First-principles data

[HSE06] theta-aluminium oxide, migration of the manganese interstitial, path: the lowest for long-range travel along one line, charge +2 (remark: the supercell may bias an open shell's anisotropy; not checked against measurements): slope of migration energy vs. tensile biaxial strain in the (001) plane = -96 meV/%, change in migration barrier per unit tensile strain, uniaxial stress along [100] = -6 meV/%